Formula  Symmetry  System  Functional  Remark  Result
Au2Al  Pnma, no. 62  -  r2SCAN meta-GGA  -  density 14.01 g/cm³; cohesive energy 3.75 eV/atom; states at Fermi level 0.208 per eV per atom
BiMo2O7(O3)  P21/m  -  the RPA on the spins' coupling  too small to rank the orders  lead of the best antiparallel order over parallel spins by the RPA 0.0 meV per magnetic atom
Bi2S5  P21, no. 4  -  r2SCAN+rVV10  -  density 5.68 g/cm³; energy above competing phases 167 meV/atom; cohesive energy 3.08 eV/atom
CaBi2SnO8  P2, no. 3  -  HSE06 hybrid DFT  -  calculated least direct gap 1.60 eV
UOs3B  Pm-3m, no. 221  (310) surface plane  GGA-PBEsol  -  surface energy 2.40 J/m²
V2MoO5  P21/c  -  r2SCAN+U  -  density 5.42 g/cm³; energy above competing phases 17 meV/atom; states at Fermi level 0.12 per eV per atom
LuAl3O6  Pca21  -  r2SCAN meta-GGA  -  net magnetic moment 0.00 μB per atom
Ba2Mn2O5  P1  -  r2SCAN meta-GGA  -  volume 14.7 Å³ per atom